First-principles data

crystal & symmetry & case & functional & remark & result \\
\hline
monoclinic HfO2 & P21/c & Y on Hf's site next to Zr on Hf's site, charge 0, spin 1/2, about C1 symmetry & PBEsol on HSE06 geometries & - & total hafnium spin population -0.04 electrons; total oxygen spin population 1.05 electrons; total yttrium spin population 0.00 electrons; total zirconium spin population 0.00 electrons \\
HfZrO4 & Pc & Si on Hf's site next to interstitial O, polar orthorhombic phase, Hf and Zr in alternate (001) planes, charge +1, spin 1/2, about C1 symmetry & DD-PBE0 on HSE06 geometries & this charge is never the stable one & total hafnium spin population 0.01 electrons; total oxygen spin population 1.00 electrons; total silicon spin population -0.01 electrons; total zirconium spin population 0.00 electrons \\